DFT results

Pd₇In [Fm3̄m]
functional: DFT (LDA)
formation energy: -0.24 eV/atom